Calculated properties

Formula & Symmetry & Theory & Ratio of absorption cross-section to particle volume for a small sphere suspended in water at wavelengths of 400 to 700 nm [μm²/μm³] & Ratio of absorption cross-section to particle volume for a small sphere suspended in water at wavelengths of 700 to 1350 nm [μm²/μm³] \\
\hline
Ca5Au2Ga & I4/mcm, tetragonal & r²SCAN & 44 & 5.8 \\
Hf5Ti5Si6 & Amm2, orthorhombic & r²SCAN & 13 & 4.5 \\
YScAg2 & P4/mmm, tetragonal & r²SCAN & 30 & 8.8 \\
SrMgPtAg & R3m, rhombohedral & r²SCAN & 28 & 6.5 \\
Pd8Ga2Sn & Immm, orthorhombic & r²SCAN & 19 & 4.6 \\
VCo2Ga3 & P4/mmm, tetragonal & r²SCAN & 15 & 3.5 \\
Hf3NbN & Pm-3m, cubic & r²SCAN & 15 & 4.6 \\
Gd2FeCoSi2 & P-4m2, tetragonal & r²SCAN & 18 & 6.9 \\
Ag2ZnGa8 & C2/m, monoclinic & r²SCAN & 7.6 & 2.6 \\
Pd2TaGa & P4/mmm, tetragonal & r²SCAN & 20 & 5.5 \\
FrPtTl & C2/m & r²SCAN & 17 & 6.0 \\
LaCuBN & P4/nmm, tetragonal & r²SCAN & 31 & 8.1 \\
BaCu2Sn & R-3m, rhombohedral & r²SCAN & 23 & 6.5 \\
Lu3TlC & Pm-3m & r²SCAN & 11 & 3.5 \\
Ba2TaNbO6 & Fm-3m, cubic & r²SCAN & 14 & 46 \\
SrSnSi & C2/m, monoclinic & r²SCAN & 8.5 & 1.8 \\